When Cl on O's site in monoclinic ZrO2 (P21/c) (charge +2, spin 1/2, on the O site with 3 Zr at a mean 2.09 Å, about C1 symmetry, nucleus: Zr with 6 O at 2.03 to 2.20 Å and 1 Cl at 2.48 Å, 4.2 Å from the atom with the most spin) is calculated with HSE (remark: this charge is never the stable one; the isotropic part is numerically unsure by about 3 MHz; the isotropic part lacks core polarization), the ⁹¹Zr Fermi contact term A<sub>iso</sub> is 2.15 MHz.